Simulation summary

At the DFT-PBE level, Ti₃N₂O₃ (Cm, No. 8) shows a volume of 11.6 Å³/atom.

At the DFT-PBE level, Cd₅Zn₃Te₈ (Cm, No. 8) shows a formation energy of -0.45 eV/atom.

According to DFT-r2SCAN, lead metaniobate (R3, No. 146) (+1% equibiaxial strain in (0001), other strain components zero) (remark: doubtful) has an electron effective mass of 5.78 m_e.

According to DFT-r2SCAN, β′-NbRu (+1.2% uniaxial strain parallel to [110]) has a density of states within about 0.2 eV of the Fermi level of 1.069 states/eV per atom and a mean Fermi velocity of 4.933 10⁵ m/s.